Computed values

Compound; Space group; System; Functional; True compressive stress at 12% compression [GPa]; True compressive stress at 14% compression [GPa]; True compressive stress at 16% compression [GPa]
ruthenium aluminide (RuAl); Pm-3m; compressed along the [100] axis, cell otherwise free to relax; DFT-r2SCAN; 48.3; 60.3; 72.2